First-principles data

When the second transition state in the aqueous cleavage of the Si-Sb bond of SiH2(OH)-SbH2 (a cluster model of antimony-doped silicon) by OH⁻ (3 further explicit waters, etchant at 1 mol/L, associative path; at this point: Si-Sb breaks) is calculated with ωB97M-V/SMD//B3LYP-D4, the Si–Sb(leaving group) Wiberg bond index is 0.40, the charge of the central Si in Knizia's intrinsic atomic orbital scheme is 1.21 e and the intrinsic atomic orbital (IAO) charge of the departing antimony is -0.42 e.